formula  symmetry  case  method  result  measured
Ti₂RbN₃  P3̄m1, no. 164  gap: HSE06, wavelength: 589, thickness: 500  r2SCAN  calculated Kane energy at the minimum direct band gap 2.86 eV  -
Hf₃MgS₆  C2/m, no. 12  wavelength: 633, thickness: 10  PBEsol  a* value -12; b* color value (+ yellow, − blue) -12; chroma C* 17; integrated solar absorptance A_sol of an optically flat surface 61 %; luminous transmittance in daylight (10 nm film) 64 %; energy width of the hyperbolic regime 0.68 eV  -
monoclinic YLiO₂  P2₁/c, no. 14  -  r²SCAN+rVV10  net spin moment 0.0 μ_B/atom  -
AcTeSe  P2₁/c, no. 14  -  r2SCAN  enthalpy of formation -1.9 eV/atom  -
CoCs₂O₃  Cmcm, no. 63  -  r²SCAN+U  ρ 4.61 g/cm^3; energy relative to competing phases 19 meV per atom  -
K2TlAsS3  Cm  -  at 0 K, r²SCAN+rVV10  largest clamped electro-optic coefficient 11.79 pm/V; clamped (n³r)_max 141.9 pm/V; maximum clamped EO figure of merit n³r/ε_r (ε_r in the field direction) 12.63 pm/V  -
niobium indium carbide MAX phase  -  -  r²SCAN+rVV10, for the best-conducting or the mean polarisation  ħω_p of the lowest plasmon (most conductive polarisation or polarisation average) 17.58 eV  -
TcTaHf  Cmcm, no. 63  -  linear response in PBEsol  electron-phonon coupling constant 0.47  -
BaIr2B2  I4/mmm  -  PBEsol  intrinsic resistivity at 300 K 25 μΩ-cm  -
Bi2O2(TeO3)  Aem2  -  r2SCAN  net spin moment 0.0 μ_B/atom  -
Mg₆SbP₂  Immm, no. 71  -  r2SCAN  net spin moment 0.0 μ_B/atom  -
CdBaTe₂  P2₁/c, no. 14  -  r²SCAN+rVV10  ρ 5.54 g/cm^3; cohesive energy 3.39 eV/atom  -
Y₂PbO₂  I4/mmm, no. 139  -  r²SCAN, from the Fermi surface  mean free-carrier plasma frequency ω_pl 4.94 eV  -
rubidium tetrafluorobromate(III)  I4/mcm, no. 140  -  r²SCAN+rVV10  net spin moment 0.0 μ_B/atom  -
TlPb3S4  Pm-3m  -  r2SCAN  net spin moment 0.0 μ_B/atom  -
Ti₅Si₃B  P6₃/mcm, no. 193  -  r2SCAN  enthalpy of formation -0.8 eV/atom  -
MgAl2Se4  R-3m  -  r2SCAN  net spin moment 0.0 μ_B/atom  -
NaGeP  R3m, no. 160  -  PBE  ρ 3.12 g/cm^3; energy relative to competing phases 17 meV per atom; cohesive energy 3.05 eV/atom  -
Sr2Hg3Pb  P3m1  -  r2SCAN  ρ 9.13 g/cm^3; energy relative to competing phases 16 meV per atom; cohesive energy 1.86 eV/atom; electronic density of states at the Fermi level N(E_F) 0.47 per eV per atom  -
Ga₂CdI₂Br₆  P3̄, no. 147  -  r2SCAN  net spin moment 0.0 μ_B/atom  -
LiMg2Pd  Fm-3m  -  r²SCAN, from the optical spectrum  free-carrier plasma frequency ω_p 7.28 eV  -
trirutile zinc tantalate  -  -  r2SCAN  static ε_r 39  ZnTa2O6 (Pbcn): static permittivity 38 (ceramic, at microwave frequency)
BiZn₆  P3̄, no. 147  -  r2SCAN  net spin moment 0.0 μ_B/atom  -
IrRhLu₂  Fm3̄m, no. 225  -  phonons alone in r²SCAN, at 300 K  electron λ_mfp (300 K, r2SCAN) 50.0 nm  -